First-principles data

Formula & Space group & System & Theory & Remark & Result \\
\hline
amorphous indium zinc oxide with an atomic In:Zn ratio of 1:1 & - & Zn atom (bonded to 4 O; to 5 O without the defect; 2.64 Å from the defect) at an O vacancy holding one H (charge +1; as H on metal; the missing O was bonded to 1 In and 3 Zn; nearest metals Zn at 1.9 Å, In at 1.9 Å, Zn at 2.1 Å, Zn at 2.6 Å and Zn at 3.3 Å) & r²SCAN & such values missed their lab check; a learned potential made the glass & zinc-67 quadrupolar coupling C_Q 21.1 MHz; electric-field-gradient (EFG) asymmetry η 0.12 \\
the gas-phase dissociative ionization e⁻ + InHI → InI⁺ + H + 2 e⁻ & - & - & CCSD(T)//ωB97X-D3(BJ) & not checked against measurements & thermochemical reaction threshold ΔE(0 K) 9.60 eV \\
TiH(NH$_2$)(ads) → Ti(NH$_2$)(ads) + H(ads) on TiN(100) with mixed N/Ti termination & - & - & RPBE//rev-vdW-DF2 & this method puts whole depositions too far uphill & ΔE of reaction with adsorbates at infinite separation 1.31 eV \\
tetragonal polymorph of ZrO$_2$ (P42/nmc) with 3.12% of its cation sites taken by Ca and 3.12% by Mo & - & stress-free, one quasi-random Zr30CaMoO64 cell & HSE06 on r2SCAN+rVV10 geometries & not checked against measurements & computed bandgap energy (counting any defect levels) 3.7 eV \\
single nitrogen atom on the (0001) face of titanium & - & - & transition-state theory on PBEsol & the same calculation in r2SCAN+rVV10 missed its lab check on barriers; the program warned about an electronic state & jump rate per path along the easiest diffusion direction at 25 °C 110000 s⁻¹; jump rate per path along the easiest diffusion direction at 100 °C 4.3e+06 s⁻¹; jump rate per path along the easiest diffusion direction at 250 °C 2.8e+08 s⁻¹; jump rate per path along the easiest diffusion direction at 400 °C 2.9e+09 s⁻¹ \\
β-Si$_3$N$_4$(0001) (NH$_2$: 6.0 nm⁻², NH: 6.0 nm⁻²) & - & band of the antisymmetric N-H stretch of weakly hydrogen-bonded NH2 bonded to Si (7 modes per cell) at the reacting site before the step N-H* + MoF6 → N-MoF5* + HF, 1.5 nm² cell & rev-vdW-DF2 & not checked against measurements & IR intensity per cell with the field normal to the surface 25 km/mol \\
amorphous In-Ga oxide (In:Ga = 1:2) & - & In atom (bonded to 6 O; 2.50 Å from the defect) at interstitial H (charge +1; as a hydroxyl; nearest metals Ga at 2.4 Å, In at 2.5 Å, Ga at 2.6 Å, In at 2.7 Å and Ga at 2.8 Å) & r²SCAN & such values missed their lab check, which had only other elements; a learned potential made the glass & C_Q(¹¹⁵In) 128 MHz; electric-field-gradient (EFG) asymmetry η 0.49 \\
hydrogen interstitial defect in amorphous In-Ga-Zn oxide of metal composition In:Ga:Zn = 5:1:6 & - & charge -1, with H bonded to Zn at 1.58 Å, and 2.62 Å from the nearest O & r²SCAN & a learned potential made the glass; this method's wavenumbers just missed their lab check & largest harmonic wavenumber of the hydrogen vibrations 1713 1/cm; Bader charge on H -0.39 e \\
Si etch reaction in which HO$_2$⁻(aq) cleaves the Si-Si bond of the model cluster Si(SiH$_3$)$_2$(OH)-SiH$_3$ and retains its own O-O bond & - & 3 further explicit waters, etchant at 1 mol/L, associative path & ωB97M-V/C-PCM//B3LYP-D4 & this method missed its lab check; the change with temperature is unreliable & log₁₀(k$_{TST}$/s⁻¹) per bond (80 °C, [etchant] = 1 M) 7.0 \\
reaction Ir(MeCp)(cod)* → Ir(cyclo[CCH2CH2CHCHCH2CH2CH])(MeCp)* + H* on Ir(111) precovered with 5.6 NH per nm² & - & 1.61 nm² cell, cod: 1,5-cyclooctadiene & rev-vdW-DF2 & this method missed its lab check on clean surfaces' barriers; the layer has a lower arrangement that the search missed; the search may have missed a lower arrangement of the layer; any barrier to entering the layer is left out & energy of the activated complex relative to the reactant in the gas phase 0.07 eV \\
capacitor at V = 0 (film: wurtzite Al$_{0.67}$Sc$_{0.33}$N (0001), both electrodes: TiN (111) with Ti termination) & - & 8 cation planes thick, ordered alloy with zigzag chains of the rarer cation, at +1% biaxial strain, rock-salt TiN strained to fit the film, abrupt single-domain model & LDA on r2SCAN+rVV10 geometries & not checked against measurements & out-of-plane E-field in the film (negative if depolarizing) 5.2 MV/cm \\
3C-silicon carbide & F-43m, No. 216 & substitutional iridium impurity at the silicon site (IrSi), in the growth that favours it most, with chemical potentials relative to the elements of -0.87 eV for Ir and -0.59 eV for Si & r2SCAN with HSE06 band edges & not checked against measurements & E$_f$(q = +2, E$_F$ = E$_{VBM}$) 2.99 eV; E$_f$(q = +1, E$_F$ = E$_{VBM}$) 3.00 eV; E$_f$(q = 0, E$_F$ = E$_{VBM}$) 5.01 eV; E$_f$(q = -1, E$_F$ = E$_{VBM}$) 7.39 eV; E$_f$(q = -2, E$_F$ = E$_{VBM}$) 10.28 eV; formation energy (E$_F$ = E$_g$/2) 4.12 eV \\
gas-phase formation of Cu(C$_2$H$_5$) and Al(C$_2$H$_5$)$_2$Cl from CuCl and Al(C$_2$H$_5$)$_3$ via ligand exchange & - & - & transition-state theory with Eckart tunneling on PBE0-D3(BJ)//ωB97X-D3(BJ) & not checked against measurements; in ωB97M-V at 300 °C it's limited by collisions, so only an upper bound; overstated, as the saddle lies below the reactants; the pair may be trapped as a complex & log10 of the bimolecular rate constant in cm³/(molecule·s) at 100 °C (high-pressure limit) -9.5; log10 of the bimolecular rate constant in cm³/(molecule·s) at 200 °C (high-pressure limit) -9.5; log10 of the bimolecular rate constant in cm³/(molecule·s) at 300 °C (high-pressure limit) -9.4; log10 of the bimolecular rate constant in cm³/(molecule·s) at 400 °C (high-pressure limit) -9.4 \\
amorphous indium zinc oxide with an atomic In:Zn ratio of 1:2 & - & In atom (neighbours O at 2.06, 2.11, 2.14, 2.17 and 2.20 Å; nearest metal Zn at 2.99 Å; 2.36 Å from the defect) at an O vacancy (charge +2; the missing O was bonded to 3 In and 2 Zn; nearest metals Zn at 2.2 Å, In at 2.4 Å, In at 2.4 Å, Zn at 2.4 Å and In at 2.6 Å) & LAK ΔSCF on r2SCAN geometries & not checked against measurements; a learned potential made the glass; without the cell's charged background, about 0.2 eV higher per unit of positive charge & ΔBE(In 3d) relative to the In mean in the defect-free film 0.23 eV \\
gas-phase reaction Ca(OiPr)2 → Ca(OiPr) + OiPr & - & - & a collision-limit estimate on ωB97M-V//PBE0-D3(BJ) & not checked against measurements & log₁₀ of the upper-bound high-pressure-limit rate coefficient in s⁻¹ at 200 °C -26.9; log₁₀ of the upper-bound high-pressure-limit rate coefficient in s⁻¹ at 300 °C -18.9; log₁₀ of the upper-bound high-pressure-limit rate coefficient in s⁻¹ at 400 °C -13.4 \\
Mg-doped monoclinic HfO$_2$ (P21/c) with Mg on 3.12% of cation sites and charge-compensating vacancies on 1.56% of O sites & - & clamped to the polar phase's (111) plane at -2% biaxial strain, in its own lowest orientation, one quasi-random Hf31MgO63 cell & LDA & not checked against measurements; the monoclinic phase is strongly distorted & total energy difference with respect to the Pca2_1 ferroelectric film 19.6 meV per formula unit \\